First-principles data

hybrid DFT (HSE06) predicts that Cd3BeS4 (space group I-42m) has a calculated band gap of 2.75 eV.

Experimentally, Li3Sb (P63/mmc) has a band gap of 1.0 eV (α, Na3As type, thermal gap, approximate). HSE06+D3 predicts that Li3Sb (space group P63/mmc) has a calculated band gap of 0.73 eV.

HSE06+D3 predicts that Ag2MgSnTe4 (space group I-4) has a calculated band gap of 1.24 eV.

DD-r²SCANH with spin-orbit coupling gives Zn2GeSiAs4 (space group I-4) a calculated band gap of 1.30 eV.